First-principles data

compound, symmetry, theory, result
holmium manganese telluride (Ho6MnTe2), #189, r²SCAN+rVV10, Te 5p orbital occupancy per atom 4.4; band center ε_5p − EF of occupied Te states -4.57 eV
cobalt aluminum osmium oxide (CoAlOsO6), #163, r²SCAN+U, Co 3d orbital occupancy per atom 7.1; band center ε_3d − EF of occupied Co states -3.27 eV; Al 3p orbital occupancy per atom 0.6; band center ε_3p − EF of occupied Al states -5.62 eV; Os 5d orbital occupancy per atom 4.9; band center ε_5d − EF of occupied Os states -5.97 eV
ZrCo6Ge6, P6/mmm, DFT-r2SCAN, Zr 4d orbital occupancy per atom 3.3; band center ε_4d − EF of occupied Zr states -3.10 eV; Co 3d orbital occupancy per atom 8.0; band center ε_3d − EF of occupied Co states -1.86 eV; Ge 4s orbital occupancy per atom 1.4; band center ε_4s − EF of occupied Ge states -9.37 eV
CH5NaO6P2, #14, r²SCAN+rVV10, H 1s orbital occupancy per atom 0.5; H 1s-band center vs. VBM (occupied states) -5.63 eV; C 2p orbital occupancy per atom 3.6; C 2p-band center vs. VBM (occupied states) -3.68 eV; P 3p orbital occupancy per atom 1.2; P 3p-band center vs. VBM (occupied states) -4.85 eV
Zr-Zn-In compound Zr4Zn2In, #9, DFT-r2SCAN, Zr 4d orbital occupancy per atom 3.3; band center ε_4d − EF of occupied Zr states -1.42 eV; Zn 3d orbital occupancy per atom 9.9; band center ε_3d − EF of occupied Zn states -7.22 eV; In 5s orbital occupancy per atom 1.2; band center ε_5s − EF of occupied In states -5.83 eV
nickel(II) metavanadate, #15, r²SCAN+U, Ni 3d orbital occupancy per atom 8.1; Ni 3d-band center vs. VBM (occupied states) -2.28 eV; V 3d orbital occupancy per atom 2.9; V 3d-band center vs. VBM (occupied states) -3.41 eV; O 2p orbital occupancy per atom 4.8; O 2p-band center vs. VBM (occupied states) -2.50 eV
Y2Rh4Ge3Sb, #115, DFT-r2SCAN, Y 4d orbital occupancy per atom 1.9; band center ε_4d − EF of occupied Y states -2.60 eV; Rh 4d orbital occupancy per atom 8.4; band center ε_4d − EF of occupied Rh states -2.94 eV; Ge 4s orbital occupancy per atom 1.4; band center ε_4s − EF of occupied Ge states -9.37 eV
barium gallium uranium oxide (Ba2GaUO6), #225, r²SCAN+U, U 6d orbital occupancy per atom 1.8; U 6d-band center vs. VBM (occupied states) -3.77 eV; U 5f orbital occupancy per atom 2.6; U 5f-band center vs. VBM (occupied states) -1.58 eV; O 2p orbital occupancy per atom 4.9; O 2p-band center vs. VBM (occupied states) -2.74 eV
C20H16Cl2N2O4Zn2, #2, r²SCAN+rVV10, C 2p orbital occupancy per atom 2.8; C 2p-band center vs. VBM (occupied states) -4.15 eV; O 2p orbital occupancy per atom 4.8; O 2p-band center vs. VBM (occupied states) -3.02 eV; Cl 3p orbital occupancy per atom 5.7; Cl 3p-band center vs. VBM (occupied states) -0.62 eV
Rb2Sn2(NH3), P21/c, r²SCAN+rVV10, Rb 4p orbital occupancy per atom 6.0; Rb 4p-band center vs. VBM (occupied states) -12.10 eV; Sn 5s orbital occupancy per atom 1.6; Sn 5s-band center vs. VBM (occupied states) -5.99 eV; Sn 5p orbital occupancy per atom 2.9; Sn 5p-band center vs. VBM (occupied states) -1.09 eV
Sn2IF3, #63, DFT-r2SCAN, F 2p orbital occupancy per atom 5.6; F 2p-band center vs. VBM (occupied states) -5.32 eV
La-Ni-Zn-Sn compound LaNiZnSn2, #129, DFT-r2SCAN, Zn 3d orbital occupancy per atom 10; band center ε_3d − EF of occupied Zn states -7.75 eV; Sn 5s orbital occupancy per atom 1.4; band center ε_5s − EF of occupied Sn states -7.83 eV; Sn 5p orbital occupancy per atom 3.1; band center ε_5p − EF of occupied Sn states -2.97 eV
lead manganese fluoride (PbMnF4), #15, r²SCAN+U, Pb 6s orbital occupancy per atom 1.9; Pb 6s-band center vs. VBM (occupied states) -5.93 eV; Pb 6p orbital occupancy per atom 0.7; Pb 6p-band center vs. VBM (occupied states) -4.78 eV; Mn 3d orbital occupancy per atom 5.1; Mn 3d-band center vs. VBM (occupied states) -1.71 eV
Hf2CoIrAs2, Pm, DFT-r2SCAN, Hf 5d orbital occupancy per atom 3.0; Hf 5d-band center vs. VBM (occupied states) -2.66 eV; Co 3d orbital occupancy per atom 8.0; Co 3d-band center vs. VBM (occupied states) -1.55 eV; Ir 5d orbital occupancy per atom 8.0; Ir 5d-band center vs. VBM (occupied states) -3.09 eV
K2TiW3O12, R-3m, DFT-r2SCAN, K 3p orbital occupancy per atom 6.0; K 3p-band center vs. VBM (occupied states) -12.05 eV; Ti 3d orbital occupancy per atom 1.9; Ti 3d-band center vs. VBM (occupied states) -2.82 eV; W 5d orbital occupancy per atom 3.0; W 5d-band center vs. VBM (occupied states) -4.15 eV
Hf4InGeC2, P-6m2, DFT-r2SCAN, Hf 5d orbital occupancy per atom 2.9; In 5s orbital occupancy per atom 1.1; band center ε_5s − EF of occupied In states -5.54 eV; In 5p orbital occupancy per atom 2.2; band center ε_5p − EF of occupied In states -2.68 eV; Ge 4s orbital occupancy per atom 1.4
Y6C2NTe3, #12, DFT-r2SCAN, Te 5s orbital occupancy per atom 1.6; band center ε_5s − EF of occupied Te states -11.94 eV; Te 5p orbital occupancy per atom 4.5; band center ε_5p − EF of occupied Te states -3.52 eV
Ba2AuGaTe5, Cmc21, r²SCAN+rVV10, Ga 4p orbital occupancy per atom 2.0; Te 5s orbital occupancy per atom 1.8; band center ε_5s − EF of occupied Te states -11.46 eV; Te 5p orbital occupancy per atom 4.7; band center ε_5p − EF of occupied Te states -2.90 eV
NaLi3FeH6, R-3m, DFT-r2SCAN, Fe 3d orbital occupancy per atom 7.3; Fe 3d-band center vs. VBM (occupied states) -0.71 eV; H 1s orbital occupancy per atom 1.4; H 1s-band center vs. VBM (occupied states) -3.64 eV
Y6CuSb2, P-62m, r²SCAN+rVV10, Y 4d orbital occupancy per atom 2.1; band center ε_4d − EF of occupied Y states -1.75 eV; Cu 3d orbital occupancy per atom 9.6; band center ε_3d − EF of occupied Cu states -3.24 eV; Sb 5s orbital occupancy per atom 1.5; band center ε_5s − EF of occupied Sb states -9.95 eV
Hf-Zn-Ga compound Hf2ZnGa, #38, DFT-r2SCAN, Ga 4p orbital occupancy per atom 2.7; band center ε_4p − EF of occupied Ga states -2.78 eV
Sr6YAl(BO3)6, #148, DFT-r2SCAN, O 2p orbital occupancy per atom 5.1; O 2p-band center vs. VBM (occupied states) -2.32 eV
Na3BaSr2BiSb2, #38, r²SCAN+rVV10, Ba 5p orbital occupancy per atom 6.0; Ba 5p-band center vs. VBM (occupied states) -13.55 eV; Bi 6s orbital occupancy per atom 1.8; Bi 6s-band center vs. VBM (occupied states) -9.76 eV; Bi 6p orbital occupancy per atom 4.8; Bi 6p-band center vs. VBM (occupied states) -1.16 eV
Ba8As5F, #82, r²SCAN+rVV10, Ba 5p orbital occupancy per atom 6.0; Ba 5p-band center vs. VBM (occupied states) -13.24 eV; As 4s orbital occupancy per atom 1.8; As 4s-band center vs. VBM (occupied states) -8.80 eV; As 4p orbital occupancy per atom 4.9; As 4p-band center vs. VBM (occupied states) -0.86 eV